Computed values

an N dangling bond (backed by two Al and one Ga) near the interface of SiO2 on the polar faces of Al0.25Ga0.75N, 0.8 Å into the Al0.25Ga0.75N from interface 2, the N face, (000-1), of Al0.25Ga0.75N against SiO2, total charge 0, reaction: N• + H2 → N-H + H by DFT-r2SCAN (remark: one path at one site in one model; not checked against measurements) → energy of the initial state relative to the neutral dangling bond alone and H2 in the gas 0.60 eV, energy of the transition state relative to the neutral dangling bond alone and H2 in the gas 0.66 eV, energy of the final state relative to the neutral dangling bond alone and H2 in the gas 0.11 eV, reaction energy from separated reactants to separated products -0.10 eV